Calculated properties

Compound & Space group & System & Theory & Calculated E_g^dir [eV] \\
\hline
RuAsSe & P21 & +3% biaxial strain in the (001) plane, other dimensions held & B3LYP & 2.252 \\
Ga4Te2SeS & Pm, monoclinic & uniaxial strain ε = -1% along [010] & mTASK & 1.625 \\